Simulation summary

1. Li5Ni4N4 (P-6m2): PBEsol+DMFT at 600 K with a fixed double counting minimum of the magnetic-ion character at the VBM and at the CBM (DMFT, 0 if gapless or if the gap is set by a wide band) 0.00 %